Calculated properties

We ran PBEsol + transition-state theory with r²SCAN vibrations on an Ir_{i} center in orthorhombic iridium monosilicide (space group Pnma) (remark: the same calculation in r2SCAN missed its lab check on diffusion in compounds; the perfect crystal would probably distort at 0 K; a lower path may exist; the crystal distorts easily, so it may depend on the cell) and found that its base-10 logarithm of the a-axis defect diffusivity in cm²/s at 300 °C is -20.3.

When the Si adatom on Mo/Si-terminated A15 Mo3Si(211) (ideal cut, lowest-energy termination) is calculated with r²SCAN + transition-state theory with r²SCAN vibrations (remark: this method missed its lab check on pure metals' adatoms; a lower path may exist; this ideal face wouldn't be stable in equilibrium), the base-10 logarithm of the defect diffusion coefficient (cm²/s) parallel to [01-1] at 300 °C is -15.6.

When an adsorbed Au atom on the Al termination of P21/m AuAl(001) (ideal cut, lowest-energy termination, cell with β = 92°) is calculated with PBEsol + transition-state theory with r²SCAN vibrations (remark: the same calculation in r2SCAN missed its lab check on pure metals' adatoms; its lowest form is Al vacancy plus Al adatom plus Au adatom; a lower path may exist; this ideal face wouldn't be stable in equilibrium), the log10 of the defect diffusion coefficient in cm²/s at 300 °C perpendicular to [010] is -11.2, the decimal logarithm of the thickness-weighted surface mass diffusivity δD in cm³/s at 100 °C, across [010], in the stoichiometric crystal is -27.6, the decimal logarithm of the thickness-weighted surface mass diffusivity δD in cm³/s at 300 °C, across [010], in the stoichiometric crystal is -21.5 and the decimal logarithm of the thickness-weighted surface mass diffusivity δD in cm³/s at 400 °C, across [010], in the stoichiometric crystal is -19.8.

When the Ni adatom on Al/Ni-terminated CsCl-type NiAl(211) (ideal cut) is calculated with PBEsol + transition-state theory with r²SCAN vibrations (remark: the same calculation in r2SCAN missed its lab check on pure metals' adatoms; its lowest form is Ni on Al's site plus Al adatom), the log10 of the defect diffusion coefficient in cm²/s at 300 °C perpendicular to [01-1] is -9.8, the decimal logarithm of the thickness-weighted surface mass diffusivity δD in cm³/s at 100 °C, across [01-1], in the stoichiometric crystal is -28.7, the decimal logarithm of the thickness-weighted surface mass diffusivity δD in cm³/s at 300 °C, across [01-1], in the stoichiometric crystal is -22.1 and the decimal logarithm of the thickness-weighted surface mass diffusivity δD in cm³/s at 400 °C, across [01-1], in the stoichiometric crystal is -20.3.

When V_Os on the Os/Si-terminated (110) surface of CsCl-type OsSi (ideal cut) is calculated with RPBE + transition-state theory with r²SCAN vibrations (remark: the same calculation in r2SCAN missed its lab check on pure metals' adatoms; this ideal face wouldn't be stable in equilibrium), the log10 of the defect diffusion coefficient in cm²/s at 300 °C perpendicular to [001] is -27.3.

We ran RPBE + transition-state theory with r²SCAN vibrations on a V_{Ru} center in cubic ruthenium monosilicide (space group Pm-3m) (remark: the same calculation in r2SCAN missed its lab check on diffusion in compounds) and found that its log10 of the defect diffusion coefficient in cm²/s at 300 °C is -30.1.

We ran r²SCAN + transition-state theory with r²SCAN vibrations on an isolated Rh adatom on B20-type RhSi(110) with Si termination (ideal cut, lowest-energy termination) (remark: this method missed its lab check on pure metals' adatoms; uses lower magnetic states in which it wasn't relaxed) and found that its base-10 logarithm of the defect diffusion coefficient (cm²/s) parallel to [001] at 300 °C is -8.2, its log10 of the surface-layer thickness–diffusivity product for mass transport (δD, cm^3 s^-1), 100 °C, along [001], at exact stoichiometry is -35.3, its log10 of the surface-layer thickness–diffusivity product for mass transport (δD, cm^3 s^-1), 300 °C, along [001], at exact stoichiometry is -26.7 and its log10 of the surface-layer thickness–diffusivity product for mass transport (δD, cm^3 s^-1), 400 °C, along [001], at exact stoichiometry is -24.4.

We ran RPBE + transition-state theory with r²SCAN vibrations on aluminum–iridium divacancy in hexagonal Al3Ir (space group P63/mmc) (remark: the same calculation in r2SCAN missed its lab check on diffusion in compounds; a lower path may exist; the crystal distorts easily, so it may depend on the cell) and found that its log10 of the defect diffusivity in the basal plane in cm²/s at 300 °C is -25.3.

We ran r²SCAN + transition-state theory with r²SCAN vibrations on Al vacancy in ZrAl (space group Cmcm) (remark: this method missed its lab check on diffusion in compounds; a lower path may exist; uses lower magnetic states in which it wasn't relaxed) and found that its log10 D_d ∥ b (defect diffusivity in cm²/s, T = 300 °C) is -42.8.

We ran r²SCAN + transition-state theory with r²SCAN vibrations on the surface vacancy on fcc Ir(111) (ideal cut) (remark: this method missed its lab check on pure metals' adatoms) and found that its log10 of the defect diffusion coefficient in cm²/s at 300 °C is -21.1, its log10[δ_s D_s (cm³/s)] at T = 100 °C is -60.8, its log10[δ_s D_s (cm³/s)] at T = 300 °C is -42.6 and its log10[δ_s D_s (cm³/s)] at T = 400 °C is -37.6.

We ran r²SCAN + transition-state theory with r²SCAN vibrations on a V_{Si} center in orthorhombic palladium monosilicide (space group Pnma) (remark: this method missed its lab check on diffusion in compounds) and found that its log10 D_d ∥ c (defect diffusivity in cm²/s, T = 300 °C) is -10.8.

We ran r²SCAN + transition-state theory with r²SCAN vibrations on interstitial Al in Pt2Al3 (space group P-3m1) (remark: this method missed its lab check on diffusion in compounds) and found that its log10 D_d ∥ c (defect diffusivity in cm²/s, T = 300 °C) is -8.3.